First-principles data

PBE gives the (001) surface of cuprostibite (dicopper antimonide) (6.2 Å thick film) a work function of 4.8 eV. PBEsol predicts that the (100) surface of ThRh₂Si₂ [I4/mmm] (6.1 Å thick film) has a work function of 4.1 eV. PBE gives the (110) surface of Fe₃CoB₂ [Fmm2] (3.6 Å thick film) a work function of 4.2 eV. optB88-vdW predicts that the (110) surface of MoGeSi [I4mm] (7.0 Å thick film) has a work function of 4.4 eV.